First-principles data

formula  symmetry  case  lab value  method  remark  result
cristobalite-type germanium(IV) oxide  P4_12_12  -  a = 4.99, c = 7.06 Å (α-cristobalite type); GeO2 (phase not stated): density 4.228 g/cm³ (given as specific gravity)  PBE  -  crystal density 3.663 g/cm³; avg. NN distance rNN 1.765 Å; a 5.096 Å; unit-cell edge length c 7.306 Å; d_min(Ge–any atom) 1.765 Å
Pt3 W1  I4/mmm  -  -  PET-OMat-S (machine-learned potential)  -  lowest zone-centre optic mode frequency (negative when imaginary) 99.46 cm^-1
Co1 Fe1  R-3m  -  Co1 Fe1 (phase not stated): saturation moment per atom 2.4 μB (293 K)  PBEsol  -  net magnetic moment μ 2.01 μB per atom
O4 Si1 Sn1  I-4  keeping the GeSiO4 lattice  -  optB88-vdW  -  calculated bandgap energy 2.69 eV
BAlN2  P-4m2  -0.5% biaxial strain in the (001) plane  -  PBE+D3(BJ)  -  volume 8.0 A^3/atom
cubic VFeSb  -  keeping the NbFeSb lattice  -  r²SCAN  doubtful  net magnetic moment μ 0.00 μB per atom
Al1 O6 Rb6 Tl1  Cm  -  -  mBJ  -  calculated direct gap Eg,dir 2.861 eV
Co1 Cu1 Ni1 Pt1  Pmmm  -  -  EAM (force field)  -  volume 11.7 A^3/atom